Q: What does DFT (r2SCAN) give for YNb2O5N (space group P1, triclinic)?
A: The NN Nb–N separation is 1.77 Å, the NN Nb–O separation is 1.82 Å and the NN Y–O separation is 2.26 Å.

Task: estimate the DFT (r2SCAN) result for Sm(CN2)Cl (space group P2_1/m, monoclinic).
Answer: NN C–N separation 1.21 Å, NN Sm–N separation 2.47 Å and NN Sm–Cl separation 2.92 Å

Task: estimate the r2SCAN+rVV10 result for C8H18ClLiN2O4 (space group Fdd2, orthorhombic).
Answer: NN N–H separation 1.05 Å, NN C–H separation 1.09 Å, NN C–O separation 1.25 Å, NN Li–O separation 1.88 Å and NN H–Cl separation 2.50 Å

Task: estimate the r2SCAN+U result for CoFe5(PO4)6 (space group R3, rhombohedral).
Answer: NN P–O separation 1.51 Å, NN Co–O separation 1.89 Å and NN Fe–O separation 1.90 Å

Q: What does DFT (r2SCAN) give for Sr5Cr2N7 (space group P-1, triclinic)?
A: The NN Cr–N separation is 1.71 Å and the NN Sr–N separation is 2.55 Å.

Task: estimate the r2SCAN+rVV10 result for Cs4AuBr2Cl (space group P2/m, monoclinic).
Answer: NN Cs–Cl separation 3.50 Å, NN Cs–Au separation 3.55 Å and NN Cs–Br separation 3.57 Å

Q: What does r2SCAN+rVV10 give for TlCaInSe3 (space group Cmcm, orthorhombic)?
A: The NN In–Se separation is 2.54 Å, the NN Ca–Se separation is 2.97 Å and the NN Tl–Se separation is 3.34 Å.

Q: What does DFT (r2SCAN) give for Ca2ScIn3 (space group Cmmm, orthorhombic)?
A: The NN Sc–In separation is 3.10 Å and the NN Ca–In separation is 3.16 Å.

Task: estimate the DFT (r2SCAN) result for HfZr2Rh5 (space group Pbam, orthorhombic).
Answer: NN Hf–Rh separation 2.64 Å and NN Zr–Rh separation 2.69 Å

Task: estimate the r2SCAN+U result for CoCrO3 (space group R-3, rhombohedral).
Answer: NN Co–O separation 1.91 Å and NN Cr–O separation 1.95 Å

Task: estimate the DFT (r2SCAN) result for Ca2OTe (space group P4/nmm, tetragonal).
Answer: NN Ca–O separation 2.23 Å and NN Ca–Te separation 3.19 Å

Task: estimate the DFT (r2SCAN) result for Au2ZrGe (space group P4/mmm, tetragonal).
Answer: NN Au–Au separation 2.78 Å and NN Zr–Ge separation 2.78 Å

Task: estimate the r2SCAN+rVV10 result for SrH2Cl2 (space group C2/m, monoclinic).
Answer: NN H–H separation 0.74 Å and NN Sr–Cl separation 2.91 Å

Task: estimate the DFT (r2SCAN) result for Sc5Mg4Co2 (space group Pbam, orthorhombic).
Answer: NN Sc–Co separation 2.54 Å, NN Mg–Co separation 2.71 Å and NN Sc–Mg separation 3.08 Å

Task: estimate the DFT (r2SCAN) result for Sb2O3 (space group P21/c).
Answer: NN Sb–O separation 1.95 Å

Q: What does r2SCAN+U give for Ti2VO2(PO4)2 (space group P2_1/c, monoclinic)?
A: The NN P–O separation is 1.52 Å, the NN Ti–O separation is 1.76 Å and the NN V–O separation is 2.08 Å.

Q: What does DFT (r2SCAN) give for Ni2Pt5Ga (space group Pbam, orthorhombic)?
A: The NN Pt–Ga separation is 2.57 Å and the NN Ni–Pt separation is 2.62 Å.

Task: estimate the r2SCAN+rVV10 result for MnAsS4 (space group C2/m).
Answer: NN Mn–S separation 2.31 Å and NN As–S separation 2.41 Å

Q: What does DFT (r2SCAN) give for Ca5V3O12Cl (space group P63/m)?
A: The NN V–O separation is 1.69 Å, the NN Ca–O separation is 2.33 Å and the NN Ca–Cl separation is 3.07 Å.

Task: estimate the DFT (r2SCAN) result for In3Ta3O6(BO3)2 (space group P-62m, hexagonal).
Answer: NN B–O separation 1.37 Å, NN Ta–O separation 1.96 Å and NN In–O separation 2.74 Å

Q: What does DFT (r2SCAN) give for SrLaAu2 (space group P4/mmm)?
A: The NN La–Au separation is 3.19 Å and the NN Sr–Au separation is 3.41 Å.

Q: What does DFT (r2SCAN) give for EuV2O6(IO3) (space group Pbcm, orthorhombic)?
A: The NN V–O separation is 1.64 Å, the NN I–O separation is 1.79 Å and the NN Eu–O separation is 2.35 Å.

Q: What does DFT (r2SCAN) give for MgRhAuZn (space group Pmmm)?
A: The NN Mg–Au separation is 2.70 Å and the NN Rh–Zn separation is 2.70 Å.

Task: estimate the r2SCAN+U result for Rb2CuPu3O12 (space group P-1, triclinic).
Answer: NN Pu–O separation 1.81 Å, NN Cu–O separation 1.90 Å and NN Rb–O separation 3.01 Å